DFT results

Crystal	Case	Theory	Remark	Electronic density of states near the Fermi level (within about 0.2 eV) [states/eV per atom]
Ga$_2$V$_6$C	(101)-cut slab, with a thickness of about 9 Å, orientation given in the ordered crystal's own axes	r²SCAN	doubtful: the average over energy may be far from the value at the Fermi level itself, and can even change the other way	0.730